First-principles data

FeRu3Al4 (space group Im-3m) | DFT-r2SCAN | spin polarisation of the current, negative for the minority spin 0.00 % | lowest plasma frequency of any direction 4.39 eV | highest plasma frequency of any direction 4.39 eV | resistivity times mean free path 13.4 10⁻¹⁶ Ω m² | resistivity times mean free path, along the best axis 13.4 10⁻¹⁶ Ω m² | resistivity times mean free path, along the worst axis 13.4 10⁻¹⁶ Ω m²
BaCo2Si2 (space group No. 139) | DFT-r2SCAN | spin polarisation of the current, negative for the minority spin 0.00 % | lowest plasma frequency of any direction 2.70 eV | highest plasma frequency of any direction 3.58 eV | resistivity times mean free path 26.2 10⁻¹⁶ Ω m² | resistivity times mean free path, along the best axis 20.4 10⁻¹⁶ Ω m² | resistivity times mean free path, along the worst axis 30.4 10⁻¹⁶ Ω m²
Sc2NiAl8 (space group P4/mmm) | DFT-r2SCAN | spin polarisation of the current, negative for the minority spin 0.00 % | lowest plasma frequency of any direction 3.03 eV | highest plasma frequency of any direction 5.52 eV | resistivity times mean free path 15.9 10⁻¹⁶ Ω m² | resistivity times mean free path, along the best axis 12.6 10⁻¹⁶ Ω m² | resistivity times mean free path, along the worst axis 33.4 10⁻¹⁶ Ω m²
C14 ZrAl2 (space group P63/mmc) | DFT-r2SCAN | spin polarisation of the current, negative for the minority spin 0.00 % | lowest plasma frequency of any direction 1.86 eV | highest plasma frequency of any direction 2.19 eV | resistivity times mean free path 41.0 10⁻¹⁶ Ω m² | resistivity times mean free path, along the best axis 37.0 10⁻¹⁶ Ω m² | resistivity times mean free path, along the worst axis 43.4 10⁻¹⁶ Ω m²